First-principles data

With DFT-r2SCAN, we obtain for NdEuCuS<sub>3</sub> [Pnma] (remark: 4f levels left out; 4f moments left out) a dE_g/dP of -3.4 meV/GPa, a computed band gap volume deformation potential of 0.24 eV, a computed rate of change of the minimum vertical gap with the natural logarithm of volume of 0.22 eV, a fractional change in magnetic moment per fractional change in volume of 0.05 and a bulk modulus under hydrostatic loading of 71.9 GPa.